DFT results

3R-InCuO2
functional: SCAN
calculated maximum bandgap in the neighbourhood of the Fermi energy: 0.628 eV
calculated energy gap between occupied and unoccupied states: 0.628 eV

Fe2YBa3O9 [P-3m1, No. 164], neutral native barium interstitial, 30-atom host supercell, chemical potentials taken from the elemental phases
functional: vdW-DF-cx
remark: doubtful: it includes the strain energy of another functional's geometry
formation enthalpy: 4.42 eV

tetragonal MgBa2Si2O7
functional: mBJ
effective mass of electrons: 0.57 m_e

Ni2LaMgP2 [P-3m1, No. 164]
functional: PBEsol
remark: without LO-TO splitting
highest-frequency Γ mode without LO–TO splitting: 326 1/cm

AlAgYLa [P4mm, No. 99], (110) slab, 7.6 Å thin film
functional: PBEsol
D(E) averaged from about 0.2 eV below to about 0.2 eV above E_F: 1.014 states/eV per atom

Al3IrHf3Si2 [P-62m, No. 189], (10-10) slab, 5.7 Å thin film
functional: HSE06
remark: doubtful: it includes the strain energy of another functional's geometry
specific surface energy: 1.59 J/m2

Y2Rh2Au [P4/mbm], (100) surface, 3.6 Å film
functional: TM
calculated energy band gap: 0.00 eV

Ag2SiS3 [Cmc21, No. 36], (100) slab, 5.7 Å thin film
functional: r2SCAN
specific surface energy: 0.21 J/m2

AlTa2, (101) slab, film thickness ~10 Å
functional: HSE06
workfunction: 4.20 eV

BeCs4As2 [R-3m, No. 166]
functional: HSE06
calculated energy band gap: 1.46 eV

SrPbZr2Se6 [Pmn21]
functional: r2SCAN
volume per atom: 26.6 Å³ per atom

cubic CaF2, manganese substituting for calcium, sublattice concentration 1/8
functional: B1WC
calculated maximum bandgap in the neighbourhood of the Fermi energy: 6.427 eV
calculated energy gap between occupied and unoccupied states: 6.427 eV
M_tot per cell: 5 μB
max. atomic spin moment m_s: 4.657 μB
observed: undoped CaF2 (fluorite, Fm-3m): band gap = 12.0 eV

BaLaNO [R3m], (11-20) surface, 7.5 Å film
functional: r²SCAN+rVV10
specific surface energy: 0.98 J/m2

NbHf2C3 [P-3m1, No. 164]
functional: r2SCAN
D(E) averaged from about 0.4 eV below to about 0.4 eV above E_F: 0.236 states/eV per atom

Ni2Cu [C2/c], (100) surface, 9.5 Å film
functional: PET-OMat-S (machine-learned potential)
specific surface energy: 2.23 J/m2

AlZn2NO2 [Cmc21, No. 36], copper substituting for zinc, sublattice concentration 1/12
functional: r2SCAN
calculated maximum bandgap in the neighbourhood of the Fermi energy: 1.052 eV
calculated energy gap between occupied and unoccupied states: 0.725 eV